{"formula": "a-SiO2 slab carrying 1.4 free OH per nm² of surface", "case": "etch step (*O)3Si(OH) + HF(g) + NH3(g) → (*O)2SiF(OH) + *OH + NH3(g) (HF breaking the Si-O back bond, with NH3 as the proton's relay), Si site with initial Si-O bond lengths of 1.62, 1.63, 1.65 and 1.66 Å, cleavage of the 1.66 Å bond, 1.45 nm² surface cell", "xc": "HSE06-D3(BJ)//r2SCAN+rVV10", "remark": "one patch of a glass that a learned potential made; one site of one small amorphous model; the surface is metastable, as it has a lower form", "theoretical initial thin-slab band gap including surface states [eV]": 6.89, "HOMO level of the slab before the etch step (E_vac = 0) [eV]": -8.95, "slab LUMO energy vs. vacuum before the reaction step [eV]": -2.05}